## calcite-type gallium orthoborate
GGA-PBEsol results
electron effective mass m*: 0.57 mₑ

## SnSi₅C₆ (#156), -3.6% (101̄0) biaxial strain
PW91 results
electron effective mass m*: 0.38 mₑ

## SnGeSe2 (Pmc21)
LDA results
remark: doubtful: the k-points may have missed a band edge, or a crossing of bands
electron effective mass m*: 0.24 mₑ

## KCuZrS₃ (#63)
GGA-PBE results
remark: doubtful
electron effective mass m*: 0.77 mₑ

## SrHfO3 (Imma), -1.5% biaxial strain in the (001) plane
GGA-PBE results
electron effective mass m*: 0.59 mₑ

## LiBS2 (I-42d)
GGA-PBE results
electron effective mass m*: 0.43 mₑ

## alpha-cristobalite silicon(IV) oxide, uniaxial [100] strain of +2.4%
PBEsol+D3(BJ) results
electron effective mass m*: 0.55 mₑ
lab value: SiO2 (amorphous): electron mass = 0.5 m_e (film, tunnelling effective mass, thermally grown thin oxide, Fowler-Nordheim tunnelling)

## Al₃As₂Sb (#8), (001)-plane biaxial strain: +3%, cell clamped out of plane
LDA results
electron effective mass m*: 0.08 mₑ

## In₆Se₅S, 2D slab, uniaxially strained by -1% along a shortest lattice vector
r2SCAN+D3(BJ) results
electron effective mass m*: 0.21 mₑ

## Si₃Ge₃N₈ (#146), uniaxial [0001] strain of +3%
PBE+D3(BJ) results
electron effective mass m*: 0.32 mₑ

## ZrSi₄C₅ (#82)
GGA-PBE results
electron effective mass m*: 0.86 mₑ

## Sr₂ZrMnO₆ (#123)
r²SCAN results
remark: not the ground state; doubtful
electron effective mass m*: 0.26 mₑ

## YSb₂BN₄ (#8), at 6 GPa
GGA-PBEsol results
electron effective mass m*: 0.44 mₑ

## Ga₂Al₂SnO₈ (#12), uniaxial [001] strain of +1%
mBJ results
electron effective mass m*: 0.43 mₑ

## MoCr2Si6 (C222)
GGA-PBE results
remark: doubtful: the gap is so narrow that the bands may be inverted
electron effective mass m*: 0.66 mₑ

## CdZnP2S6 (C2), +2% biaxial strain in the (001) plane
PBE+D3(BJ) results
electron effective mass m*: 0.27 mₑ